| Formula | Space group | Case | Functional | Remark | Substitutional energy [eV] |
|---|---|---|---|---|---|
| AlB2P2As | No. 44 | silicon at the aluminum position, 1 in every 5 substituted | DFT (PBEsol) | - | 0.90 |
| Mg2HgS2Se | P3m1 | Br substituting for Se, 1 in 4 | DFT (PBEsol) | - | 0.35 |
| SnPbSeTe | No. 160 | indium at the tin position, 1 in every 7 substituted | DFT (PBE) | doubtful: the cells may differ in a second way, such as a distortion that only some of them made, so their differences needn't come from the stated change | 0.13 |
| ScBaGeH | No. 187 | cesium at the barium position, 1 in every 8 substituted | MACE-MPA-0 (machine-learned potential) | - | 2.03 |
| AlAg2SrSb | No. 107 | sodium at the strontium position, 1 in every 5 substituted | PET-OMAD-S (machine-learned potential) | - | 1.76 |
| WGeSi | No. 107 | nickel at the silicon position, 1 in every 9 substituted | DFT (PBEsol) | - | 1.17 |
| 4H-SiC | No. 186 | boron at the silicon position (site 1 of 2), 1 in every 16 substituted | PET-OMat-S+D3(BJ) (machine-learned potential) | - | 2.34 |
| Ge3Sn3N8 | No. 166 | bismuth at the tin position, 1 in every 6 substituted | vdW-DF-cx | doubtful: it includes the strain energy of another functional's geometry | 2.91 |
| CaF2-type CoSi2 | - | indium at the silicon position, 1 in every 16 substituted | DFT (PBEsol) | - | 2.19 |
| TaMoS2Se2 | P-6m2 | As substituting for Se, 1 in 8 | DFT (r2SCAN) | doubtful: it includes the strain energy of another functional's geometry | 1.72 |
| Ni3CoSi8 | No. 65 | iron at the nickel position (site 1 of 2), 1 in every 6 substituted | DFT (PBEsol) | - | -0.45 |
| Sn3GeO8 | No. 47 | phosphorus at the oxygen position (site 1 of 4), 1 in every 16 substituted | DFT (PBE) | - | 5.41 |
| Zn6S2Se3Te | No. 6 | phosphorus at the selenium position (site 3 of 3), 1 in every 6 substituted | MACE-MPA-0+D3(BJ) (machine-learned potential) | - | 1.21 |
| CuAl2-type RhZr2 | - | palladium at the rhodium position, 1 in every 8 substituted | DFT (PBEsol) | - | 0.20 |
| GaIn3S4 | No. 156 | aluminum at the indium position (site 3 of 3), 1 in every 12 substituted | r²SCAN+rVV10 | doubtful: it includes the strain energy of another functional's geometry | -0.77 |
| GeSi5C5Sn | P3m1 | Al substituting for Si (site 1 of 5), 1 in 20 | DFT (LDA) | doubtful: it includes the strain energy of another functional's geometry | -0.34 |